First-principles data

Formula & System & Theory & Remark & ¹⁷O quadrupolar coupling constant C_Q [MHz] & Quadrupolar asymmetry parameter ηQ \\
\hline
low-density amorphous InGaZnO4 (5.53 g/cm³) & O atom (bonded to 1 In and 3 Zn at 1.92 to 2.12 Å), sample 3, generated by quenching, no defect introduced & r²SCAN & such values missed their lab check; a learned potential made the glass; the sign means little, as η is near 1 & 1.42 & 0.90 \\